Q: What does MACE-MPA-0 (machine-learned potential) give for BaPbHf2O6 [P4/mmm] (under biaxial strain of -4.5% in the (001) plane) (remark: without LO-TO splitting)?
A: The highest phonon wavenumber at q = 0 (without LO–TO splitting) is 685 cm^-1.